Simulation summary

formula	space group	system	theory	remark	result
AsSF	P2_1/m	N replacing S	r2SCAN+rVV10 with HSE06 band edges	further charges may be stable	transition level above valence band (0/-1) 1.57 eV; transition level below conduction band (0/-1) 1.88 eV
defect chalcopyrite ZnAl2Se4	-	Si replacing Al, 2c site (0, 0.5, 0.25), most favorable growth conditions for this defect	r2SCAN with HSE06 band edges	-	formation energy with Fermi level at valence band top (charge +1) -1.17 eV; formation energy with Fermi level at valence band top (charge -1) 4.33 eV; formation energy with Fermi level at valence band top (charge -2) 8.11 eV